Within r²SCAN shifted to the HSE06 gap, SrHgF6 [R-3m, #166] is found to have a refractive index at long wavelengths of 2.36, an electronic permittivity of 5.57, a refractive index at 589 nm of 3.49, a birefringence at long wavelengths of 0.617, a birefringence at 589 nm of 1.294 and an onset of direct absorption at 1 per μm of 2.35 eV. Within r²SCAN+rVV10, Np(BH4)4 [P42/nmc, #137] is found to have a magnetisation of 0.17 T. Nb6GaC4 [Cmcm, #63] was studied in r²SCAN, where its states at the Fermi level per eV per atom of its element (Nb 4d) equals 0.53, its states at the Fermi level per eV per atom of its element (Ga 4s) equals 0.009, its states at the Fermi level per eV per atom of its element (Ga 4p) equals 0.12 and its states at the Fermi level per eV per atom of its element (C 2p) equals 0.11. Within HSE06, RaGdCuO2(BO3) [P4bm, #100] is found to have a theoretical band gap of 2.80 eV. Within r²SCAN+rVV10, C8H11Cl3CuN4O3 [P-1, #2] is found to have a mean Bader basin volume (Cu) of 11.6 Å³, a mean Bader basin volume (C) of 8.5 Å³, a mean Bader basin volume (O) of 18.9 Å³, a mean Bader basin volume (N) of 12.9 Å³, a mean Bader basin volume (H) of 4.0 Å³ and a mean Bader basin volume (Cl) of 29.9 Å³. Within r²SCAN+rVV10, C12H14CoN4O4S2 [P-1, #2] is found to have a site moments (Co) of 2.55 μB. Within r²SCAN, CsSb2F11 [P21/c] is found to have a volume of 17.1 Å³/atom. Within r²SCAN, Ag2Au4Sb [I4/mmm, #139] is found to have a unscreened plasma energy of free electrons of 6.18 eV, a least unscreened plasma energy over polarisations of 6.06 eV, a plasmonic quality −ε1/ε2 at 633 nm of 0.62, a sunlight absorbed by an opaque piece of 27 %, a daylight through a 10 nm film of 22 % and a width of hyperbolic range of 0.00 eV.